Simulation summary

At the hybrid DFT (HSE06) level, an O vacancy (charge +1; the missing O was bonded to 1 In, 1 Ga and 2 Zn; nearest metals Zn at 1.8 Å, In at 2.0 Å, Zn at 2.3 Å, Ga at 2.5 Å and Zn at 3.2 Å) in amorphous In-Ga-Zn-O (In:Ga:Zn = 1:1:2) (remark: not checked against measurements; a learned potential made the glass; it may ionize in a larger cell) shows an E(q) − [E(q+1) + E(q−1)]/2 (positive means charge state q is never stable) of 0.36 eV.

At the hybrid DFT (HSE06) level, an O vacancy (charge +1; the missing O was bonded to 1 In, 2 Ga and 1 Zn; nearest metals Ga at 1.8 Å, In at 1.9 Å, Ga at 2.5 Å, Zn at 2.6 Å and Ga at 3.8 Å) in amorphous In-Ga-Zn-O (In:Ga:Zn = 1:2:1) (remark: not checked against measurements; a learned potential made the glass) shows an E(q) − [E(q+1) + E(q−1)]/2 (positive means charge state q is never stable) of 1.02 eV.

At the hybrid DFT (HSE06) level, an O vacancy (charge +1; the missing O was bonded to 1 Ga and 3 Zn; nearest metals Ga at 1.8 Å, Zn at 1.9 Å, Zn at 2.1 Å, Zn at 2.6 Å and Zn at 3.3 Å) in amorphous In-Ga-Zn-O (In:Ga:Zn = 1:3:6) (remark: not checked against measurements; a learned potential made the glass) shows an E(q) − [E(q+1) + E(q−1)]/2 (positive means charge state q is never stable) of 0.85 eV.

According to hybrid DFT (HSE06), an O vacancy (charge +1; the missing O was bonded to 3 In and 1 Ga; nearest metals In at 1.5 Å, In at 2.1 Å, In at 2.4 Å, Ga at 2.8 Å and In at 3.6 Å) in InGaZnO₄ quenched into the amorphous state at 270 K ps⁻¹ (remark: not checked against measurements; a learned potential made the glass) has an E(q) − [E(q+1) + E(q−1)]/2 (positive means charge state q is never stable) of 0.65 eV.

At the hybrid DFT (HSE06) level, an O vacancy (charge +1; the missing O was bonded to 3 Ga; nearest metals Ga at 1.6 Å, Ga at 1.8 Å, Ga at 1.9 Å, Ga at 3.3 Å and Zn at 3.5 Å) in amorphous Ga-Zn oxide (Ga:Zn = 2:1) (remark: not checked against measurements; a learned potential made the glass; it may ionize in a larger cell) shows an E(q) − [E(q+1) + E(q−1)]/2 (positive means charge state q is never stable) of 0.72 eV.

According to hybrid DFT (HSE06), an O vacancy (charge +1; the missing O was bonded to 1 Ga and 3 Zn; nearest metals Ga at 1.7 Å, Zn at 1.8 Å, Zn at 2.8 Å, Zn at 2.8 Å and Zn at 3.1 Å) in amorphous ternary oxide containing gallium and zinc in a mole ratio of 1 to 5 (remark: not checked against measurements; a learned potential made the glass) has an E(q) − [E(q+1) + E(q−1)]/2 (positive means charge state q is never stable) of 0.91 eV.

At the hybrid DFT (HSE06) level, an O vacancy (charge +1; the missing O was bonded to 1 In and 3 Zn; nearest metals In at 2.2 Å, Zn at 2.4 Å, Zn at 2.5 Å, Zn at 2.6 Å and Zn at 3.3 Å) in amorphous ternary oxide containing indium and zinc in a mole ratio of 1 to 2 (remark: not checked against measurements; a learned potential made the glass; the structure isn't a minimum in HSE06; it may ionize in a larger cell) shows an E(q) − [E(q+1) + E(q−1)]/2 (positive means charge state q is never stable) of 0.87 eV.

At the hybrid DFT (HSE06) level, an O vacancy (charge +1; the missing O was bonded to 2 In and 2 Zn; nearest metals In at 2.3 Å, In at 2.3 Å, Zn at 2.7 Å, Zn at 3.1 Å and In at 3.7 Å) in amorphous In-Ga-Zn-O (In:Ga:Zn = 2:1:2) (remark: not checked against measurements; a learned potential made the glass; it may ionize in a larger cell) shows an E(q) − [E(q+1) + E(q−1)]/2 (positive means charge state q is never stable) of 0.36 eV.

At the hybrid DFT (HSE06) level, an O vacancy holding two H (charge +1; as two H on metals; the missing O was bonded to 3 Ga and 1 Zn; nearest metals Ga at 1.8 Å, Ga at 2.0 Å, Ga at 2.4 Å, Zn at 2.5 Å and Ga at 3.5 Å) in amorphous In-Ga-Zn oxide (In:Ga:Zn = 1:4:1) (remark: not checked against measurements; a learned potential made the glass; the structure isn't a minimum in HSE06) shows an E(q) − [E(q+1) + E(q−1)]/2 (positive means charge state q is never stable) of 2.24 eV.

According to hybrid DFT (HSE06), an O vacancy (charge +1; the missing O was bonded to 2 Ga and 2 Zn; nearest metals Zn at 1.9 Å, Ga at 2.0 Å, Ga at 2.5 Å, Zn at 2.6 Å and Zn at 3.1 Å) in amorphous ternary oxide containing gallium and zinc in a mole ratio of 1 to 1 (remark: not checked against measurements; a learned potential made the glass) has an E(q) − [E(q+1) + E(q−1)]/2 (positive means charge state q is never stable) of 0.85 eV.

At the hybrid DFT (HSE06) level, an O vacancy (charge +1; the missing O was bonded to 2 In and 1 Ga; nearest metals In at 2.3 Å, In at 2.4 Å, Ga at 2.9 Å, In at 3.0 Å and Zn at 3.4 Å) in amorphous In-Ga-Zn-O (In:Ga:Zn = 2:3:1) (remark: not checked against measurements; a learned potential made the glass; it may ionize in a larger cell) shows an E(q) − [E(q+1) + E(q−1)]/2 (positive means charge state q is never stable) of 0.10 eV.

At the hybrid DFT (HSE06) level, an O vacancy (charge +1; the missing O was bonded to 1 In and 2 Zn; nearest metals Zn at 1.7 Å, Zn at 2.0 Å, In at 2.4 Å, In at 3.4 Å and Zn at 3.6 Å) in amorphous ternary oxide containing indium and zinc in a mole ratio of 1 to 1 (remark: not checked against measurements; a learned potential made the glass; the structure isn't a minimum in HSE06; it may ionize in a larger cell) shows an E(q) − [E(q+1) + E(q−1)]/2 (positive means charge state q is never stable) of 0.44 eV.

At the hybrid DFT (HSE06) level, an O vacancy (charge +1; the missing O was bonded to 1 In and 2 Ga; nearest metals Ga at 1.5 Å, Ga at 2.5 Å, In at 2.6 Å, In at 3.4 Å and Ga at 3.6 Å) in amorphous ternary oxide containing indium and gallium in a mole ratio of 1 to 5 (remark: not checked against measurements; a learned potential made the glass) shows an E(q) − [E(q+1) + E(q−1)]/2 (positive means charge state q is never stable) of 1.72 eV.

According to hybrid DFT (HSE06), an O vacancy holding one H (charge 0; as H on metal; the missing O was bonded to 3 In; nearest metals In at 2.0 Å, In at 2.1 Å, In at 2.1 Å, Ga at 3.5 Å and In at 3.8 Å) in amorphous In-Ga-Zn-O (In:Ga:Zn = 3:1:1) (remark: not checked against measurements; a learned potential made the glass; it may ionize in a larger cell) has an E(q) − [E(q+1) + E(q−1)]/2 (positive means charge state q is never stable) of 0.18 eV.

At the hybrid DFT (HSE06) level, an O vacancy holding one H (charge 0; as H on metal; the missing O was bonded to 3 In and 1 Zn; nearest metals Zn at 1.6 Å, In at 2.1 Å, In at 2.2 Å, In at 3.6 Å and In at 3.6 Å) in amorphous In-Ga-Zn oxide (In:Ga:Zn = 4:1:1) (remark: not checked against measurements; a learned potential made the glass) shows an E(q) − [E(q+1) + E(q−1)]/2 (positive means charge state q is never stable) of 0.96 eV.

At the hybrid DFT (HSE06) level, an O vacancy holding two H (charge +1; as two H on metals; the missing O was bonded to 1 In and 3 Zn; nearest metals Zn at 1.8 Å, Zn at 1.9 Å, Zn at 2.1 Å, In at 2.6 Å and Ga at 3.2 Å) in amorphous In-Ga-Zn-O (In:Ga:Zn = 1:1:4) (remark: not checked against measurements; a learned potential made the glass) shows an E(q) − [E(q+1) + E(q−1)]/2 (positive means charge state q is never stable) of 2.17 eV.

According to hybrid DFT (HSE06), an O vacancy (charge +1; the missing O was bonded to 3 Ga; nearest metals Ga at 1.7 Å, Ga at 2.0 Å, Ga at 2.3 Å, Ga at 3.3 Å and Ga at 3.3 Å) in amorphous Ga₂O₃ (remark: not checked against measurements; a learned potential made the glass) has an E(q) − [E(q+1) + E(q−1)]/2 (positive means charge state q is never stable) of 1.19 eV.

At the hybrid DFT (HSE06) level, an O vacancy (charge +1; the missing O was bonded to 1 In, 1 Ga and 2 Zn; nearest metals Zn at 1.8 Å, Zn at 1.8 Å, In at 2.6 Å, Ga at 2.9 Å and Zn at 3.5 Å) in amorphous In-Ga-Zn-O (In:Ga:Zn = 5:1:6) (remark: not checked against measurements; a learned potential made the glass; it may ionize in a larger cell) shows an E(q) − [E(q+1) + E(q−1)]/2 (positive means charge state q is never stable) of 0.52 eV.

At the hybrid DFT (HSE06) level, an O vacancy holding one H (charge 0; as H on metal; the missing O was bonded to 3 In; nearest metals In at 1.6 Å, In at 2.1 Å, In at 2.4 Å, In at 3.1 Å and In at 3.8 Å) in amorphous In₂O₃ (remark: not checked against measurements; a learned potential made the glass) shows an E(q) − [E(q+1) + E(q−1)]/2 (positive means charge state q is never stable) of 1.88 eV.

At the hybrid DFT (HSE06) level, an O vacancy holding one H (charge 0; as H on metal; the missing O was bonded to 3 Ga; nearest metals Ga at 1.9 Å, Ga at 1.9 Å, Ga at 2.5 Å, Ga at 3.3 Å and Ga at 3.3 Å) in amorphous In-Ga-Zn-O (In:Ga:Zn = 1:3:2) (remark: not checked against measurements; a learned potential made the glass) shows an E(q) − [E(q+1) + E(q−1)]/2 (positive means charge state q is never stable) of 0.73 eV.

At the hybrid DFT (HSE06) level, an O vacancy (charge +1; the missing O was bonded to 3 In; nearest metals In at 2.1 Å, In at 2.1 Å, In at 2.5 Å, Zn at 2.9 Å and In at 3.3 Å) in amorphous In-Ga-Zn oxide (In:Ga:Zn = 4:2:3) (remark: not checked against measurements; a learned potential made the glass; it may ionize in a larger cell) shows an E(q) − [E(q+1) + E(q−1)]/2 (positive means charge state q is never stable) of 0.94 eV.

At the hybrid DFT (HSE06) level, an O vacancy (charge +1; the missing O was bonded to 2 In, 1 Ga and 1 Zn; nearest metals Ga at 2.0 Å, Zn at 2.5 Å, In at 2.7 Å, In at 3.1 Å and In at 3.6 Å) in amorphous In-Ga-Zn-O (In:Ga:Zn = 3:2:1) (remark: not checked against measurements; a learned potential made the glass; it may ionize in a larger cell) shows an E(q) − [E(q+1) + E(q−1)]/2 (positive means charge state q is never stable) of 0.43 eV.

According to hybrid DFT (HSE06), an O vacancy (charge +1; the missing O was bonded to 1 Ga and 2 Zn; nearest metals Zn at 1.6 Å, Ga at 1.8 Å, Zn at 2.4 Å, Ga at 3.2 Å and Zn at 3.4 Å) in amorphous ternary oxide containing gallium and zinc in a mole ratio of 1 to 2 (remark: not checked against measurements; a learned potential made the glass) has an E(q) − [E(q+1) + E(q−1)]/2 (positive means charge state q is never stable) of 0.98 eV.

According to hybrid DFT (HSE06), an O vacancy (charge +1; the missing O was bonded to 2 In and 2 Zn; nearest metals In at 2.1 Å, Zn at 2.2 Å, In at 2.3 Å, Zn at 2.5 Å and Zn at 3.5 Å) in amorphous In-Ga-Zn-O (In:Ga:Zn = 2:1:1) (remark: not checked against measurements; a learned potential made the glass; it may ionize in a larger cell) has an E(q) − [E(q+1) + E(q−1)]/2 (positive means charge state q is never stable) of 1.23 eV.

At the hybrid DFT (HSE06) level, an O vacancy holding two H (charge +1; as H2; the missing O was bonded to 3 Ga; nearest metals Ga at 1.8 Å, Ga at 2.2 Å, Ga at 2.3 Å, Ga at 3.3 Å and In at 3.4 Å) in amorphous ternary oxide containing indium and gallium in a mole ratio of 1 to 1 (remark: not checked against measurements; a learned potential made the glass; it may ionize in a larger cell) shows an E(q) − [E(q+1) + E(q−1)]/2 (positive means charge state q is never stable) of 1.74 eV.

At the hybrid DFT (HSE06) level, an O vacancy holding one H (charge 0; as H on metal; the missing O was bonded to 3 Ga; nearest metals Ga at 1.7 Å, Ga at 2.2 Å, Ga at 2.4 Å, Ga at 3.1 Å and Zn at 3.5 Å) in amorphous ternary oxide containing gallium and zinc in a mole ratio of 5 to 1 (remark: not checked against measurements; a learned potential made the glass) shows an E(q) − [E(q+1) + E(q−1)]/2 (positive means charge state q is never stable) of 0.51 eV.

According to hybrid DFT (HSE06), an O vacancy (charge +1; the missing O was bonded to 1 In and 3 Zn; nearest metals Zn at 1.9 Å, Zn at 2.4 Å, In at 2.4 Å, Zn at 2.5 Å and In at 3.3 Å) in amorphous ternary oxide containing indium and zinc in a mole ratio of 2 to 1 (remark: not checked against measurements; a learned potential made the glass) has an E(q) − [E(q+1) + E(q−1)]/2 (positive means charge state q is never stable) of 1.22 eV.

According to hybrid DFT (HSE06), an O vacancy (charge +1; the missing O was bonded to 3 In; nearest metals In at 2.0 Å, In at 2.0 Å, In at 2.3 Å, Zn at 3.4 Å and Zn at 3.5 Å) in amorphous In-Zn oxide (In:Zn = 5:1) (remark: not checked against measurements; a learned potential made the glass; it may ionize in a larger cell) has an E(q) − [E(q+1) + E(q−1)]/2 (positive means charge state q is never stable) of 0.77 eV.

According to hybrid DFT (HSE06), an O vacancy holding one H (charge 0; as H on metal; the missing O was bonded to 3 In and 1 Zn; nearest metals In at 2.0 Å, In at 2.1 Å, Zn at 2.4 Å, Zn at 3.2 Å and Zn at 3.2 Å) in amorphous In-Ga-Zn-O (In:Ga:Zn = 2:1:3) (remark: not checked against measurements; a learned potential made the glass; it may ionize in a larger cell) has an E(q) − [E(q+1) + E(q−1)]/2 (positive means charge state q is never stable) of 0.54 eV.

According to hybrid DFT (HSE06), an O vacancy (charge +1; the missing O was bonded to 2 In and 2 Zn; nearest metals In at 1.8 Å, In at 2.3 Å, Zn at 2.5 Å, Zn at 2.9 Å and Zn at 2.9 Å) in amorphous In-Zn oxide (In:Zn = 1:3) (remark: not checked against measurements; a learned potential made the glass; it may ionize in a larger cell) has an E(q) − [E(q+1) + E(q−1)]/2 (positive means charge state q is never stable) of 0.69 eV.

At the hybrid DFT (HSE06) level, an O vacancy (charge +1; the missing O was bonded to 2 Ga and 1 Zn; nearest metals Ga at 1.8 Å, Ga at 1.9 Å, Zn at 2.1 Å, Ga at 3.2 Å and In at 3.5 Å) in amorphous In-Ga-Zn-O (In:Ga:Zn = 10:1:1) (remark: not checked against measurements; a learned potential made the glass; it may ionize in a larger cell) shows an E(q) − [E(q+1) + E(q−1)]/2 (positive means charge state q is never stable) of 1.38 eV.

According to hybrid DFT (HSE06), an O vacancy (charge +1; the missing O was bonded to 2 In, 1 Ga and 1 Zn; nearest metals In at 2.1 Å, Zn at 2.3 Å, In at 2.6 Å, In at 3.2 Å and Ga at 3.2 Å) in amorphous In-Ga-Zn-O (In:Ga:Zn = 5:1:3) (remark: not checked against measurements; a learned potential made the glass; it may ionize in a larger cell) has an E(q) − [E(q+1) + E(q−1)]/2 (positive means charge state q is never stable) of 0.94 eV.